Simulation summary

Within DFT (r2SCAN), a freestanding 3.03 nm (10-10) film of tungsten carbide (WC) in No. 187 (24 atomic layers, unlike faces with the top one C-terminated, in a competing spin state with moments of up to 0.2 μB that sum to 0.26 μB) (remark: magnetic here, unlike the bulk, perhaps spuriously; functionals differ widely on its moments) is found to have a relative energy per 24-atom cell (above its spin state with moments of up to 0.2 μB that sum to 0.11 μB) of 0.00 eV.